Calculated properties

* trigonal Be₃Hg₂ZnS₆ (space group P3m1, No. 156): PBEsol calculated band gap 0.4 eV
* cubic YAu₂Al (space group Fm3̄m, No. 225): HSE06 ΔE_f -0.7 eV atom⁻¹
* hexagonal CaCu₂Zn₃ (space group P6/mmm, No. 191): PET-OMAD-S (machine-learned potential) bulk modulus B_0 85 GPa
* cubic Ba₂InPO₆ (space group Fm3̄m, No. 225): LDA (remark: without LO-TO splitting) highest phonon wavenumber at q = 0 (without LO–TO splitting) 758 cm-1
* orthorhombic Sr₂MnO₃ (space group Immm, No. 71), +1% uniaxial strain along [010], other dimensions held: PBEsol (remark: without LO-TO splitting) highest phonon wavenumber at q = 0 (without LO–TO splitting) 516 cm-1
* tetragonal Ca₄Pt₂FeNiN₂ (space group I4/mmm, No. 139), +0.8% biaxial strain in the (001) plane: MACE-MPA-0 (machine-learned potential) (remark: without LO-TO splitting) highest phonon wavenumber at q = 0 (without LO–TO splitting) 775 cm-1
* cubic MnRu₂Sn (space group Fm3̄m, No. 225): r2SCAN+rVV10 (remark: not the ground state) magnetic moment per atom 0.8 μ_B/atom
* orthorhombic Ga₃AlP₂N₂ (space group Amm2, No. 38): r²SCAN cell volume per atom 15 Å³ per atom
* cubic Re₂CoGa (space group F4̄3m, No. 216): WC magnetic moment per atom 0.4 μ_B/atom
* TiCu3 (space group Fm-3m): MACE-MPA-0 (machine-learned potential) (remark: without LO-TO splitting) highest phonon wavenumber at q = 0 (without LO–TO splitting) 241 cm-1
* tetragonal CaPdAuP₂ (space group I4̄m2, No. 119): r2SCAN+SOC density of electronic states g(E) within roughly 0.2 eV on either side of the Fermi level 0.238 states/eV per atom
* tetragonal Nb₂FePtSn₂ (space group I4̄2d, No. 122), +1.5% biaxial strain in the (100) plane: r²SCAN calculated band gap 0.7 eV
* monoclinic SrAl₄S₇ (space group C2/c, No. 15), +2% uniaxial strain along [010], other dimensions held: DD-RSH-CAM calculated direct gap E_g,dir 4.684 eV
* Ru2Al7 (space group P-31m): MS2 calculated band gap 0.0 eV
* 1T-SiTe₂: LDA (remark: without LO-TO splitting) highest phonon wavenumber at q = 0 (without LO–TO splitting) 297 cm-1
* rhombohedral Mn₃HgTe₄ (space group R3m, No. 160): PBEsol (remark: not the ground state) ΔE_f 0.1 eV atom⁻¹
* Hg3Se2Te (space group P3m1): PBEsol bulk modulus B_0 47 GPa
* tetragonal Al₂SiS (space group I4̄2d, No. 122): r²SCAN (remark: without LO-TO splitting) highest phonon wavenumber at q = 0 (without LO–TO splitting) 478 cm-1
* ZnTaNO2 (space group I4/mcm): r2SCAN+D3(BJ) ΔE_f -1.6 eV atom⁻¹
* monoclinic InAl₂Te₃ (space group C2/m, No. 12): PET-OMat-S+D3(BJ) (machine-learned potential) lowest optical phonon frequency at Γ (imaginary shown as negative) 34.12 cm-1
* rhombohedral YFClI (space group R3m, No. 160): HSE06+D3(BJ) ΔE_f -3.0 eV atom⁻¹
* monoclinic In₇Sn₃ (space group C2/m, No. 12): HSE06 density of electronic states g(E) within roughly 0.2 eV on either side of the Fermi level 0.437 states/eV per atom
* tetragonal Ti₂Ru₃RhAl₂ (space group I4̄m2, No. 119): AM05 ΔE_f -0.8 eV atom⁻¹
* rhombohedral ZnInAsTe (space group R3m, No. 160): PET-OMAD-S (machine-learned potential) cell volume per atom 28 Å³ per atom
* hexagonal WPt₃ (space group P6₃/mmc, No. 194): r²SCAN cell volume per atom 15 Å³ per atom
* tetragonal ordered ZrTe₀.₂₅Se₀.₇₅ (space group I4mm, No. 107): SevenNet-l3i5 (machine-learned potential) Voigt–Reuss–Hill shear modulus 20.79 GPa, E_VRH 51.97 GPa, max. Γ phonon freq. (computed cell) 210.4 cm-1, ΔE_mix vs. P4/nmm ZrSe and P4/nmm ZrTe -7.647 meV per atom, Poisson's ratio (Hill) 0.250, polycrystalline longitudinal sound velocity 3.160 km s⁻¹
* tetragonal MgNaAgSnS₄ (space group I4̄, No. 82), +2.4% uniaxial strain along [001], other dimensions held: PBEsol lowest optical phonon frequency at Γ (imaginary shown as negative) 51.69 cm-1, average high-frequency dielectric constant 5.607, mean long-wavelength refractive index 2.368
* orthorhombic Hf₂WTiSi₄ (space group Pmm2, No. 25): MACE-MPA-0 (machine-learned potential) (remark: doubtful: it relaxed to a cell whose proportions differ from the given one's by over 8%) bulk modulus B_0 133 GPa
* cubic V₆PdSi (space group Pm3̄, No. 200): LDA Poisson's ratio (Hill) 0.323, polycrystalline longitudinal sound velocity 6.935 km s⁻¹, transverse wave speed c_T in a polycrystalline solid 3.544 km s⁻¹, Debye temperature from elastic constants 507.4 K
* tetragonal SrZn₃Si (space group I4mm, No. 107): HSE06 (remark: without LO-TO splitting) highest phonon wavenumber at q = 0 (without LO–TO splitting) 287 cm-1
* tetragonal TiNb₂Ga (space group P4₂/mmc, No. 131), on the lattice of TiNb2Sn: PBEsol density of electronic states g(E) within roughly 0.2 eV on either side of the Fermi level 1.485 states/eV per atom
* orthorhombic Ti₃Rh₂NiGaAl₂ (space group Amm2, No. 38): r²SCAN density of electronic states g(E) within roughly 0.2 eV on either side of the Fermi level 0.321 states/eV per atom